Simulation summary

Compound, Symmetry, Case, Theory, Remark, Result
Mg4TcIn8Sn3As16, I-4m2, -, r2SCAN+rVV10, -, density 5.07 g/cm^3; decomposition energy (negative if stable) 78 meV per atom; cohesive energy of the solid 3.27 eV atom⁻¹
CaNb2Ir2, I4/mmm, -, r2SCAN+rVV10, -, shear modulus 55 GPa; Young modulus 148 GPa
W15Mo16Fe, F-43m, isolated Fe solute atom, r²SCAN, with the Fe on Mo, dissolution energy of the dopant 0.67 eV; dopant solution energy at the solubility limit 0.67 eV; change in supercell volume induced by a single dopant atom -2.8 Å^3; solute-vacancy binding energy -0.02 eV
D022-Mn3Ge, I4/mmm, (112)-oriented surface, RPBE, "on (112), next to Ge and Mn", RPBE dissociative adsorption energy of N2 (adjacent fragments) 0.13 eV
Ba3SnO5, I4/mcm, (101)-oriented surface, r²SCAN, -, E_vac − E_VBM 4.3 eV
Pb23ZnO24, Amm2, (102)-oriented surface, r2SCAN+rVV10, -, surface energy γ 0.4 J/m²
silicon arsenide (SiAs), P63/mmc, elements: metals, r²SCAN, -, lowest antisite pair formation energy 1.55 eV
Ba15MnO4F24, Cm, -, PBE0, the magnetic order is undecided, maximum on-site magnetic moment 4.07 μ_B; μ_0M_s 0.06 T
HfCuGe, I4/mmm, (110)-oriented surface, r²SCAN, -, surface energy γ 1.7 J/m²
GaAl2N3, Cm, -, G0W0 from r2SCAN (with r2SCAN's spin-orbit coupling added), -, computed lowest direct energy gap at the G0W0 level including spin–orbit interaction 5.23 eV; computed energy difference between the lowest direct and fundamental quasiparticle gaps (G₀W₀ including spin–orbit coupling) 0.00 eV
ScHf3N4, Pm-3m, -, r²SCAN, -, surface energy of the most stable facet and termination 1.65 J/m²; work function of the most stable termination of the lowest-energy surface 1.89 eV
Ca4TiN4, P-1, -, HSE, -, computed minimum direct energy gap 2.66 eV
Nb2B, I4/mcm, (310) surface, r²SCAN, -, E_vac − EF 3.9 eV
Ti15WSi16, Cm, -, r²SCAN, -, shear modulus 107 GPa; Young modulus 263 GPa
Hf4GaN2, Cmcm, "V_{N} (q = 0) defect, nitrogen-rich environment", r²SCAN, -, E_form 4.1 eV
Mg5Al2, Ibam, (112)-oriented surface, r²SCAN, -, E_vac − EF 3.9 eV